| formula | system | method | remark | result |
|---|---|---|---|---|
| F-terminated α-quartz SiO2(0001) (9.7 F/nm²) | etch step (*O)2SiF2 + HF(g) + HF(g) → (*O)SiF3 + *OH + HF(g) (HF breaking the Si-O back bond, with a second HF as the proton's relay), cell area 1.44 nm² | rev-vdW-DF2//r2SCAN+rVV10 | not checked against measurements | ΔE_ads of the co-adsorbed reactant pair (negative if favorable) -0.50 eV; reaction energy ΔEr (free reactants → free products) 0.00 eV; ΔEr for the most favorable site identified (isolated reactants → isolated products) -0.32 eV; E(adsorbed products) − E(separated reactants) -0.26 eV |
| Si(100)-(2×1) fully covered by NH2–Si–Si–H dimers, all oriented the same way within the row | etch step (*Si)2(*SiH)Si(NH2) + HF(g) + H2O(g) → (*Si)2(*SiH)SiF + H2O(g) + NH3(g) (HF replacing NH2, with H2O as the proton's relay), cell area 1.18 nm² | r2SCAN+rVV10 | not checked against measurements | ΔE_ads of the co-adsorbed reactant pair (negative if favorable) -1.44 eV; reaction energy ΔEr (free reactants → free products) -0.84 eV; E(adsorbed products) − E(separated reactants) -1.60 eV; desorption energy E_des of both gas-phase products 0.76 eV |